DFT results

Task: estimate the DFT (PBE) result for the neutral Te_i defect in tetragonal LaSbTe [P4/nmm] (24-atom cell, from the pure elements) (remark: doubtful).
Answer: defect formation energy 3.67 eV

Q: What does DFT-LDA give for the In_Ge defect in rhombohedral GeSb2Se4 [R3m] (25% In)?
A: The calculated gap between filled and empty levels is 0.000 eV.

Task: estimate the DFT (PBE) result for LiAg3C2O6 [P1].
Answer: hole mass (harmonic mean over directions) 1.169 m_e

Q: What does SevenNet-0 (machine-learned potential) give for the F_O defect (site 2 of 2) in rhombohedral In3GaO6 [R3] (1 in 24)?
A: The substitution energy is -0.63 eV.

Task: estimate the r2SCAN meta-GGA result for the neutral As_i defect in CuPt-type Ga2AsSb (28-atom cell).
Answer: density of states within about 0.4 eV of the Fermi level 0.109 states/eV per atom

Task: estimate the DFT (PBE) result for the Ge_P defect in rhombohedral InGaPAs [R3m] (1 in 7).
Answer: calculated gap between filled and empty levels 0.000 eV

Q: What does r²SCAN+D3(BJ) give for a 2D form of CdI2-type HfS2 (1 layer)?
A: The energy of formation is -1.82 eV/atom.

Task: estimate the DFT (PBEsol) result for the (001) surface plane of monoclinic TiMoSi4 [P2/c] (5.9 Å film).
Answer: surface energy 2.13 J/m2

Task: estimate the PET-MAD-S 1.6+D3(BJ) (machine-learned potential) result for Cd3ZnTe3S [R3m].
Answer: bulk modulus 46 GPa

Task: estimate the PBE+D3(BJ) result for the neutral V_Bi defect (site 3 of 3) in monoclinic Bi3SbTe6 [Cm] (30-atom cell) (remark: doubtful).
Answer: net spin moment of the cell 0.019 μB and largest spin moment on one atom 0.002 μB

Task: estimate the HSE06 hybrid DFT result for the (110) surface plane of tetragonal SrCaPBr [P4/mmm] (6.1 Å film).
Answer: electron affinity 2.19 eV

Task: estimate the r2SCAN meta-GGA result for the S_C defect in rhombohedral Mo3CP2 [R32] (1 in 4).
Answer: substitution energy -1.53 eV

Q: What does DFT-LDA give for the (110) surface plane of cubic TaNb3 [Fm-3m] (9.3 Å film)?
A: The calculated band gap is 0.00 eV.

Q: What does r²SCAN+D3(BJ) give for a 2D form of hexagonal InGaS2 [P63mc] (3 layers)?
A: The cleavage energy is 0.28 J/m2.

Task: estimate the PBEsol+D3 result for the neutral V_Al defect in tetragonal AlBN2 [P-4m2] (64-atom cell).
Answer: net spin moment of the cell 1 μB and largest spin moment on one atom 0.088 μB

Task: estimate the r2SCAN meta-GGA result for tetragonal Ca4Bi2O [I4/mmm].
Answer: mean electron mass 0.24 m_e